Computed values

- H_i in a-In-Mg-Zn-O (In:Mg:Zn = 3:1:2), mean over sites: DD-PBE0 (remark: a learned potential made the glass; not checked against measurements; some of its traps are shallow in r2SCAN, and may ionise in a larger cell) (+/−) transition level below the conduction band -0.38 eV, trap depth below EC of the (+1/-1) level, after any downhill migration hop in each charge state -0.40 eV
- bixbyite indium(III) oxide (Ia-3, #206), pair made of Mg incorporated on the In sublattice and Al incorporated on the In sublattice (MgIn–AlIn), charge 0, spin 1/2, on the In site with 6 O at a mean 2.18 Å and the In site with 6 O at a mean 2.19 Å, about C1 symmetry, nucleus: In with 6 O at 2.13 to 2.35 Å, 2.35 Å from the atom with the most spin: PBEsol on HSE06 geometries (remark: a lower, rearranged state exists) NQCC of ¹¹⁵In 167 MHz, integrated spin magnetization in the atom's Voronoi volume -0.004 electrons
- silicon (Si) (Fd-3m, #227), Nb substituting for Si at the 90° Shockley partial, Burgers vector 1/6⟨112⟩, line along ⟨110⟩, glide plane (111), core structure: glide set, with the double-period reconstruction, one defect per 15.4 Å of line: r²SCAN (remark: this method missed its lab check) defect–dislocation binding energy for q = 0, positive for attraction 1.40 eV, defect–dislocation binding energy for q = +1, positive for attraction 1.26 eV, defect–dislocation binding energy for q = -1, positive for attraction 1.27 eV
- bare Ir(111), reaction NH2* → NH* + H* (ligand's decomposition on a metal; following NH3 → NH2* + H), 1.02 nm² cell: r²SCAN+rVV10 Bader atomic charge Q(N) of the reacting atom in the transition-state structure -0.98 e, Bader atomic charge Q(H) of the reacting atom in the transition-state structure 0.15 e
- gallium zinc oxide (amorphous, 1 Ga per 5 Zn), Zn atom (bonded to 4 O at 1.94 to 2.03 Å) (the lower in coupling of 2 such), defect-free, quenched sample 5: r²SCAN (remark: such values missed their lab check; a learned potential made the glass) ⁶⁷Zn quadrupole coupling C_Q (eQV_zz/h) 18.3 MHz, electric field gradient asymmetry parameter 0.50
- (101) face of alpha-cristobalite SiO2 carrying 4.9 hydroxyls per square nanometre as single silanols, C atom (in C12H15Hf; bonded to 3 H and C; one of 2 alike) of the adsorbed product of the step O-Hf(MeCp)2(OMe)* → O-HfH(MeCp)2* + H2C=O (earlier: Hf(MeCp)2Me(OMe) binds at O-H and loses Me as CH4), coverage 0.61 per nm²: r²SCAN ΔSCF on r²SCAN+rVV10 geometries (remark: not checked against measurements; the product may have lower forms) core-level C 1s binding-energy shift (relative to C bonded to 3 H and C in gaseous Hf(MeCp)2Me(OMe)) 0.12 eV
- H_i in a-In-Al-Zn-O (In:Al:Zn = 3:1:2), mean over samples, Fermi level at the conduction band minimum, against ½H2: HSE (remark: a learned potential made the glass; not checked against measurements) formation energy of the energetically most favourable site, charge +1 -1.12 eV, formation energy at the energetically preferred site for net charge -1, taking only the hydride form for the -1 state 0.75 eV
- a-In–Ga–Zn–O with cation ratio In:Ga:Zn = 2:3:1, In atom (bonded to 6 O; 3.28 Å from the defect) at an O vacancy (charge 0; the missing O was bonded to 1 In, 1 Ga and 2 Zn; nearest metals Ga at 1.3 Å, Zn at 1.8 Å, Zn at 1.9 Å, In at 2.4 Å and In at 3.3 Å): LAK on r²SCAN geometries (remark: such values missed their lab check, which had only other elements; a learned potential made the glass) C_Q(¹¹⁵In) 85 MHz
- single interstitial Rh atom in a-TiO2, charge +1, Fermi level at mid-gap, mean over cells' lowest sites: PBEsol on r²SCAN geometries (remark: not checked against measurements; a learned potential made the glass) heat of solution relative to bulk Rh 0.57 eV, incorporation energy relative to an isolated Rh atom -6.10 eV
- OH⁻-mediated Si–O bond scission in aqueous Si(OH)3-OSi(CH3)3 (a molecular model of a silylated oxide or low-dielectric-constant film), 3 further explicit waters, etchant at 1 mol/L, associative path: ωB97M-V/C-PCM//B3LYP-D4 (remark: this method missed its lab check) Gibbs energy change ΔG for forming the prereaction complex from the separated reactants at 25 °C -7.8 kJ/mol, free energy of the Si–O bond-forming transition state TS1 relative to the isolated reactants at 25 °C 38.0 kJ/mol, free energy of the adduct intermediate relative to the isolated reactants at 25 °C 28.8 kJ/mol, ΔG of TS2 vs. separated reactants (Si–O cleavage, 25 °C) 40.9 kJ/mol, ΔG of the product complex vs. separated reactants (25 °C) -0.1 kJ/mol
- amorphous InGaZnO4 surface with 6.9 OH groups per nm², band of the O-H stretch of OH bonded to Ga (the lower in wavenumber of 2 such; one mode per cell) at the reacting site after the step O-GaMe2* + H2O → O-GaMe(OH)* + CH4 (earlier: GaMe3 binds at O-H and loses Me as CH4), 1.2 nm² cell: GGA-PBEsol (remark: not checked against measurements; one small patch, and a learned potential made the glass; the product may have lower forms; rough, from few k-points) infrared intensity per cell, sum of the two in-plane polarizations 83 km/mol
- monoclinic (P21/c) Hf0.5Zr0.5O2 with Sn on 6.25% of the cation sites, clamped to the polar phase's (001) plane at -2% biaxial strain, in its own lowest orientation, one quasi-random Hf15Zr15Sn2O64 cell: GGA-PBEsol (remark: not checked against measurements) energy relative to the polar o-phase (Pca2_1) film -43.1 meV per formula unit